Formula; System; Functional; Remark; Quadrupole coupling C_Q of ²H [MHz]; Field-gradient asymmetry η
amorphous Ga-Zn oxide (Ga:Zn = 1:5); "H atom (neighbours Zn at 1.64 Å (which has 3 O), Zn at 1.70 Å (3 O); nearest O at 2.56 and 2.58 Å) at interstitial H (charge -1; as H on metal; nearest metals Zn at 1.6 Å, Zn at 1.7 Å, Zn at 2.4 Å, Zn at 2.4 Å and Zn at 3.0 Å)"; r2SCAN; "such values missed their lab check, which had only other elements; a learned potential made the glass; usually not the lowest form at this charge"; -0.048; 0.80